Calculated properties

Task: estimate the HSE06 result for KMn2Cl7 [Cmmm, #65] (remark: not the ground state).
Answer: formation enthalpy -1.30 eV atom⁻¹

Q: What does HSE06 give for cinnabar-type HgSe [P3221] (at 2 GPa)?
A: The calculated lowest direct bandgap is 1.274 eV.
In experiments on HgSe (F-43m) at ambient pressure, the band gap is 0.0 eV (zero-gap material).

Q: What does LDA give for SeOH2 [Pca21, #29] (at 4.5 GPa)?
A: The calculated band gap is 1.81 eV.

Task: estimate the PET-OMAD-S (machine-learned potential) result for MAX-phase Ti2GaC.
Answer: average volume per atom 13.3 Å^3/atom

Task: estimate the PET-OMAD-S+D3(BJ) (machine-learned potential) result for ordered Mg0.6Cd0.4S0.4Te0.6 [Cm, #8].
Answer: shear modulus (VRH average) 13.63 GPa, polycrystalline Young's modulus (Hill) 37.25 GPa, Poisson's ratio (Voigt–Reuss–Hill average) 0.366, polycrystalline P-wave velocity 3.827 km/s, shear sound speed (polycrystalline) 1.758 km/s and θ_D from elastic constants 194.1 K

Task: estimate the GGA-PBEsol result for Zr5VC6 [C2/m, #12] (remark: doubtful: two programs disagree under PBEsol).
Answer: refractive index at a wavelength of 589 nm 3.841, extinction coefficient at 589 nm 2.354 and extinction coefficient at 193 nm 2.169

Task: estimate the HSE06 result for BaCu2O2 [I41/amd, #141] (+1% uniaxial strain along [001]).
Answer: calculated lowest direct bandgap 2.789 eV, energy difference ΔE with respect to the unstrained lattice 0.463 meV atom⁻¹ and longitudinal stress in uniaxial tension (+) or compression (−) 0.807 GPa

Task: estimate the MS0 result for Mg2LuBiO6 [R3, #146].
Answer: m_e* 0.47 m_0

Q: What does HSE06 give for Na2HCl [P4/mmm]?
A: The calculated lowest direct bandgap is 4.950 eV and the directionally averaged hole effective mass (harmonic mean) is 1.296 m_0.

Task: estimate the HSE06 result for SiBi4Te7 [P-3m1, #164] (-0.75% biaxial strain in the (0001) plane).
Answer: calculated lowest direct bandgap 0.974 eV

Q: What does GGA-PBEsol give for L12 UAl3 (+0.75% uniaxial strain along [001]) (remark: not the ground state; without LO-TO splitting)?
A: The ω_max(Γ) is 287 cm⁻¹.

Q: What does r²SCAN+D3(BJ) give for AtBr2Cl [Cmc21, #36]?
A: The lattice parameter a is 6.798 Å, the b is 10.07 Å, the c is 7.998 Å, the calculated density is 4.916 g/cc and the mean nearest-neighbour distance is 2.627 Å.

Task: estimate the GGA-PBEsol result for ordered CdS0.75Se0.25 [Pm, #6].
Answer: m_e* 0.10 m_0

Q: What does LDA+SOC give for SrPd3Li2 [P6/mmm, #191]?
A: The mean density of states in a window of roughly ±0.2 eV centred on E_F is 0.285 states/eV per atom.

Q: What does LDA give for RhSeBr [P3m1, #156]?
A: The m_e* is 0.52 m_0.

Q: What does DD-r²SCANH give for ordered Ba0.5Sr0.5SO4 [P-3m1, #164]?
A: The calculated lowest direct bandgap is 9.234 eV.

Task: estimate the r²SCAN-L result for NbZrSe2Te2 [Cm, #8] (remark: doubtful: it includes the strain energy of another functional's geometry).
Answer: formation enthalpy -0.94 eV atom⁻¹

Q: What does r²SCAN give for Si5C3 [P-4m2, #115]?
A: The formation enthalpy is 0.86 eV atom⁻¹.

Task: estimate the GGA-PBEsol result for CaYZn2Ga2 [P-3m1, #164] (+1% biaxial strain in the (0001) plane).
Answer: average volume per atom 20.5 Å^3/atom

Q: What does PBEsol+DMFT give for CoVO4 [P2/c, #13]?
A: The maximum dynamically screened moment of a d shell in the paramagnetic state is 0.083 μ_B and the largest instantaneous d-shell moment m_inst is 1.388 μ_B.

Q: What does HSE06 give for SrTlO3 [Pm-3m, #221] (remark: doubtful: it includes the strain energy of another functional's geometry)?
A: The formation enthalpy is -1.16 eV atom⁻¹.

Q: What does rev-vdW-DF2 give for TiNAt [Pmmn]?
A: The calculated band gap is 0.00 eV.

Task: estimate the PBEsol+U+SOC result for Ba2UMnO6 [Fm-3m].
Answer: net magnetic moment μ 0.48 Bohr magnetons per atom

Q: What does PET-OMAD-S (machine-learned potential) give for CdGaPTe [R3m, #160]?
A: The formation enthalpy is -0.23 eV atom⁻¹.